First-principles data

Mg2InRu3Co6C3 (C2/m) by r2SCAN meta-GGA → calculated E_gap 0.00 eV
tetragonal Sr2CuNi3Sb4 (strontium copper nickel antimonide) (P-4m2) by MS-B86bl → average DOS within approximately ±0.4 eV of the Fermi level 0.490 states/eV per atom
Al2O3 (P21/c), (001) surface, 5.0 Å film by MACE-MPA-0 (machine-learned potential) → specific surface energy 0.79 J/m2 [observed: Al2O3 (phase not stated): mean surface energy = 0.905 J/m² (face)]
rhombohedral Cd3InGaO6 (cadmium indium gallium oxide) (R3m), O-site N (site 5 of 6), 16.7% N by rev-vdW-DF2 (remark: doubtful: differences from other cells or methods may come from unequal k-meshes, smearings or other settings) → maximum local spin moment 0.576 μB
orthorhombic intermetallic TiBi2 (Fddd), (100) facet, 5.7 Å film by r2SCAN meta-GGA → average DOS within approximately ±0.2 eV of the Fermi level 0.560 states/eV per atom
MnP-type rhodium monoarsenide, (100) facet, 8.4 Å film by HSE06 hybrid DFT → calculated E_gap 0.00 eV [observed: bulk RhAs (B31, Pnma): band gap = 0 eV (a metal, no gap)]
Rb2NaP (P63/mmc), (10-10) surface, 4.6 Å film by r2SCAN meta-GGA → IP 1.58 eV
tetragonal intermetallic CoAgCu6 (P4/mmm), neutral Co on the Ag site, 32-atom cell, from the pure elements by DFT (PBEsol) → formation enthalpy 0.60 eV
rhombohedral intermetallic Ca4Pt3 (R-3m), (10-11) facet, 12.4 Å film by r2SCAN meta-GGA → specific surface energy 0.90 J/m2
Au3Cu (I4/mmm), (100) surface, 5.9 Å film by r2SCAN meta-GGA → average nearest-neighbor distance 2.772 angstrom, film thickness (nucleus to nucleus) 4.080 angstrom, minimum distance between any two atoms 2.700 angstrom
trirutile lithium hexafluorogermanate, (001) facet, 8.8 Å film by r2SCAN meta-GGA → IP 8.83 eV
tetragonal intermetallic ZrPd2Cu (I4/mmm), (100) facet, 3.9 Å film by HSE06 hybrid DFT → calculated E_gap 0.00 eV